Computed values

crystal  space group  system  theory  remark  result
amorphous InGaZnO4 with 6.9 OH per nm²  -  band of the scissor of SiH2 bonded to two O (mixed with the Si-O stretch of O bonded to Ga and Si; one mode per cell) at the reacting site after the step O-SiH3* + H2O → O-SiH2(OH)* + H2 (earlier: SiH3(NiPr2) binds at O-H and loses NiPr2 as HNiPr2), 1.2 nm² cell  DFT-PBEsol  such values missed their lab check in r2SCAN+rVV10; one small patch, and a learned potential made the glass; the product may have lower forms  ν̃_harm 978 cm⁻¹
NH2/H-terminated AlN(10-10) (one NH2 on each surface Al, one H on each surface N)  -  band of the less bonded N-H stretch of hydrogen-bonded NH2 bonded to Al (one mode per cell) at the reacting site after the step N-H* + HfCl4 → N-HfCl3* + HCl, slab model with a cell area of 0.9 nm²  r2SCAN+rVV10  noisy force constants; the product may have lower forms  ν̃_harm 3571 cm⁻¹; harmonic band position after H → D exchange 2616 cm⁻¹
clean Ge(001)-(2×1) surface  -  band of the bend of SiH bonded to two Cl and Ge (the lower in wavenumber of 2 such; one mode per cell) at the reacting site after the step SiH2Cl2(g) → SiHCl2* + H* (at the two atoms of one dimer (bare Ge and bare Ge)), slab model with a cell area of 2.6 nm²  rev-vdW-DF2  the product may have lower forms  ν̃_harm 700 cm⁻¹
β-Si3N4(10-10) with 4.5 NH2/nm² and 4.5 NH/nm²  -  band of the Hf-Cl stretch of Cl bonded to Hf (the lower in wavenumber of 2 such; one mode per cell) at the reacting site after the step N-H* + HfCl4 → N-HfCl3* + HCl, slab model with a cell area of 1.3 nm²  r2SCAN+rVV10  such values missed their lab check in r2SCAN+rVV10; the product may have lower forms; less sure, as it couples to atoms that were held  ν̃_harm 306 cm⁻¹
quartz-type germania  -  complex of a Ge vacancy defect and a P atom occupying a Ge lattice site, charge -1, C1 symmetry, local vibrational mode: the 2nd highest of 6 found about its light atoms, mainly a stretch of O-P  PBEsol at r2SCAN's lattice  its lab check passed, but had no case like this; further local modes may be missing; may lie within the host's longitudinal optical band  ν_harm 970 cm⁻¹
zinc-blende InP  F-43m  P on In's site next to P on In's site, charge 0, C1 symmetry, local vibrational mode: the 3rd highest of 15 found about its light atoms  DFT-r2SCAN  further local modes may be missing  ν_harm 378 cm⁻¹; harmonic frequency calculated in the 64-atom host supercell with one k-point 373 cm⁻¹
bare Si(100), with buckled dimers (p(2×2))  -  band of the Si-N stretch of N bonded to two C and Si (mixed with the N-C stretch of CH3 bonded to N; one mode per cell) at the reacting site after the step Hf(NEtMe)4 → Hf(NEtMe)3* + NEtMe*, 1.2 nm² cell  rev-vdW-DF2  the product may have lower forms  ν̃_harm 651 cm⁻¹
bare Ru(0001)  -  band of the C-H stretch of CH3 bonded to N (the 2nd highest in wavenumber of 7 such; 2 modes per cell) at the reacting site after the step Ta(NMe2)5 → Ta(NMe2)4* + NMe2*, 1.0 nm² cell  r2SCAN+rVV10  such values missed their lab check in r2SCAN+rVV10; the product may have lower forms  intensity-weighted mean harmonic frequency 3111 cm⁻¹; anharmonic vibrational frequency in the Morse approximation 2984 cm⁻¹; harmonic band position after H → D exchange 2296 cm⁻¹
o-hafnia  Pca2_1, No. 29  complex of H at an interstitial site and a La atom occupying a Hf lattice site, charge 0, C1 symmetry, local vibrational mode: the 2nd highest of 2, a bend or wag of H across its bond to O  RPBE at r2SCAN's lattice  -  ν_harm 924 cm⁻¹
α-cristobalite SiO2(101) surface with 4.9 single silanol groups per nm²  -  band of the Si-O stretch of O bonded to Hf and Si (mixed with the Hf-O stretch of O bonded to Hf and Si; one mode per cell) at the reacting site before the step O-HfCl3* + Me2NNH2 → O-HfCl2(NHNMe2)* + HCl (earlier: HfCl4 binds at O-H and loses Cl as HCl), slab model with a cell area of 1.6 nm²  DFT-PBEsol  such values missed their lab check in r2SCAN+rVV10  ν̃_harm 1010 cm⁻¹
HfSiO4  I41/amd  B on Si's site next to La on Hf's site, charge -1, Cs symmetry, local vibrational mode: the highest of 2, in a phonon gap  RPBE at r2SCAN's lattice  its lab check passed, but had no case like this  ν_harm 772 cm⁻¹
zinc-blende GaAs  F-43m  B on Ga's site next to Zn on Ga's site, charge -1, Cs symmetry, local vibrational mode: the 3rd highest of 3  RPBE at r2SCAN's lattice  -  harmonic frequency calculated in the 64-atom host supercell with one k-point 491 cm⁻¹